First-principles data

Crystal & Space group & Method & Result \\
\hline
C₁₂H₃₆AgBiI₁₂N₄ & P1̄, #2 & r²SCAN+rVV10 & E_hull 63 meV/atom; E_coh 3.58 eV/atom; ρ 3.54 g/cm³; energy of formation including the spin-orbit interaction -0.250 eV/atom \\
N₂O₄IF₅ & P1̄, #2 & r²SCAN+rVV10 & mh* (2° from b) 6.7 mₑ; hole effective mass at 4° from the a axis 48 mₑ \\
Ga₄Ca₅ & C2/m, #12 & r2SCAN & spectral reflectance R(λ) at 450 nm 50 %; spectral reflectance R(λ) at 550 nm 56 %; spectral reflectance R(λ) at 633 nm 56 %; spectral reflectance R(λ) at 650 nm 56 % \\
Sn₅Al₂La₅ & C2/m, #12 & r2SCAN & Im ε_inter at ħω = 3 eV 14; Im ε_inter at ħω = 5 eV 8.2 \\
ZnCdS₂ & P3m1, #156 & r2SCAN & E_f -0.9 eV/atom \\
Cu₂Y₂Si₃ & Cmcm, #63 & r2SCAN & elastic tensor component C11 201 GPa; elastic tensor component C12 53.4 GPa; elastic tensor component C13 74.9 GPa; elastic tensor component C22 239 GPa; elastic tensor component C23 53.5 GPa; elastic tensor component C33 210 GPa \\
Pb₂B₅O₉Br & Pnn2, #34 & r2SCAN & O 2p PDOS per atom integrated over occupied states 4.9; occupied O 2p band centre relative to the VBM -3.40 eV; Br 4p PDOS per atom integrated over occupied states 5.4; occupied Br 4p band centre relative to the VBM -1.63 eV \\
Ga₆Ag₅Mg & C2/m, #12 & r2SCAN & CIELAB lightness 88; a* value 2; yellowness (b*) 0.00; chroma in the CIE L*a*b* colour space 2 \\
Al₃Ag₆Mg & P2₁/m, #11 & r2SCAN & 4d-projected local density of states at the Fermi level per eV per silver atom 0.038; 3p-projected local density of states at the Fermi level per eV per aluminum atom 0.30 \\
Zn2In & Fd-3m & r2SCAN & NN Zn–Zn separation 2.68 Å; nearest-neighbour bond length d(Zn–In) 3.14 Å \\
CaLaAuTe3 & Cmcm & r²SCAN+rVV10 & magnitude of e²qQ/h at the La site 10.2 MHz; highest ν_NQR(La) 2.09 MHz \\
NiTlP₃O₉ & R3, #146 & HSE06 & computed min. direct gap 6.02 eV; computed electronic band gap Eg with SOC included 5.83 eV \\